First-principles data

## [Bi(C₄H₅O₆)(H₂O)₇]²⁺ in aqueous solution, square antiprismatic, singlet, ligand bound by 1 carboxyl O, protonated at alcohol O ×2 and carboxyl O; ligand, in any protonation state: L-tartrate
ωB97M-V/SMD//B3LYP-D4 with no outer waters results
Wiberg bond index between Bi and the carboxyl O of the ligand: 0.31
minimum bismuth–water Wiberg bond index: 0.20
maximum Bi–OH₂ Wiberg bond index: 0.25